{"compound": "Sc2S", "space_group": "P4/nmm", "system": "neutral Sc vacancy (5-fold site), 24-atom cell", "method": "r2SCAN meta-GGA", "density of electronic states g(E) within roughly 0.4 eV on either side of the Fermi level [states/eV per atom]": 0.714}
{"compound": "monoclinic LaCoC", "space_group": "P2_1/c", "system": "(010) face, 9.4-Å-thick slab", "method": "DFT-LDA", "density of electronic states g(E) within roughly 0.2 eV on either side of the Fermi level [states/eV per atom]": 0.562}
{"compound": "rhombohedral KTlCl2", "space_group": "R3m", "method": "HSE06 hybrid DFT", "calculated minimum direct energy gap [eV]": 4.894}
{"compound": "cubic Cs2NaLaBr6", "method": "r2SCAN meta-GGA", "cell volume per atom [Å³/atom]": 38.9}
{"compound": "monoclinic Cd5Zn2Se7", "space_group": "Cm", "system": "Se-site As (site 1 of 7), on 1 of 21 sublattice sites", "method": "r2SCAN+D3(BJ)", "remark": "doubtful: it includes the strain energy of another functional's geometry", "ΔE_sub [eV]": 2.19}
{"compound": "rhombohedral Al4Hf2ZrC6", "space_group": "R3m", "system": "Al-site Sn (site 3 of 4), on 1 of 16 sublattice sites", "method": "r2SCAN meta-GGA", "ΔE_sub [eV]": 2.09}
{"compound": "SrPdF6", "space_group": "R-3", "system": "O substituting for F, 1 in 24", "method": "DFT (PBEsol)", "total magnetic moment per cell [μ_B]": 1}
{"compound": "rhombohedral MgFeBi2O6", "space_group": "R3", "system": "Bi-site As (site 2 of 2), on 1 of 8 sublattice sites", "method": "DFT (PBEsol)", "density of electronic states g(E) within roughly 0.4 eV on either side of the Fermi level [states/eV per atom]": 0.289, "spin polarization around the Fermi energy [%]": -84.76, "total magnetic moment per cell [μ_B]": 16, "largest on-site spin moment [μ_B]": 3.770}
{"compound": "Ba2Sr2P2O", "space_group": "I4/mmm", "method": "r2SCAN meta-GGA", "ΔH_f [eV per atom]": -1.80}
{"compound": "rocksalt ScS", "system": "Sc-site Ga, on 1 of 16 sublattice sites", "method": "DFT-LDA", "remark": "doubtful: it includes the strain energy of another functional's geometry", "ΔE_sub [eV]": 3.32}
{"compound": "monoclinic BaSbSe2F", "space_group": "P2_1/c", "method": "r2SCAN+D3(BJ)", "remark": "doubtful: differences from other cells or methods may come from unequal k-meshes, smearings or other settings", "orientationally averaged effective hole mass (harmonic average) [mₑ]": 2.314}
{"compound": "monoclinic Ta2CrS6", "space_group": "C2/m", "system": "atomically thin sheet, 2-layer", "method": "r2SCAN meta-GGA", "magnetization M [μB/atom]": 0.28}
{"compound": "triclinic Zn4HgSeTe4", "space_group": "P1", "method": "r2SCAN meta-GGA", "electron band mass [mₑ]": 0.09}
{"compound": "trigonal SrMg2P2", "space_group": "P-3m1", "system": "(11-20) face, 12.8-Å-thick slab", "method": "SevenNet-l3i5 (machine-learned potential)", "surface energy γ [J/m^2]": 0.77}
{"compound": "tetragonal ScAgTe2", "space_group": "P-42_1m", "system": "(001) face, 13.7-Å-thick slab", "method": "DFT (PBEsol)", "surface energy γ [J/m^2]": 0.30}
{"compound": "tetragonal ZrTa2WC4", "space_group": "I-4m2", "system": "neutral W vacancy defect, 32 atoms per supercell", "method": "r2SCAN meta-GGA", "average outward movement of the atoms coordinating the defect site [Å]": 0.091, "largest displacement of a host atom [Å]": 0.115}